Computed values

- boron interstitial near the heterointerface of an amorphous Al<sub>2</sub>O<sub>3</sub> film on amorphous InGa<sub>3</sub>Zn<sub>2</sub>O<sub>8</sub>, 1.4 Å into the amorphous InGa3Zn2O8 from interface 2, bonded to 4 O at charge +3, bonded to 1 Ga + 2 O at charge +1: HSE06 hybrid DFT (remark: one site in one model; one charge is only metastable; includes a wider rearrangement of the stack; not converged with the cell's size; an unsure charge correction; its depth differs with its charge; this method missed its lab check; includes rebonding) energy of the vertical +2 → +3 charge transition level measured from the valence band edge of amorphous InGa<sub>3</sub>Zn<sub>2</sub>O<sub>8</sub> 0.18 eV, energy gained by relaxing the defect in charge state +3 from the geometry of charge state +2 5.37 eV, ΔQ between the relaxed geometries of charge states +3 and +2 27.3 amu^½ Å